Calculated properties

| Formula | Space group | Theory | Remark | Average DOS within approximately ±0.4 eV of the Fermi level [states/eV per atom] |
|---|---|---|---|---|
| W-Mo compound WMo2 | P-3m1, #164 | rev-vdW-DF2 | - | 0.606 |
| Re2MoO9 (rhenium molybdenum oxide) | Cmmm, #65 | PBE | doubtful | 0.303 |
| Ag-Cu-Sn compound Ag5CuSn2 | P2_1/m, #11 | BLYP | doubtful | 0.239 |
| Mo-Zn compound MoZn7 | Fm-3m, #225 | PBEsol | - | 0.276 |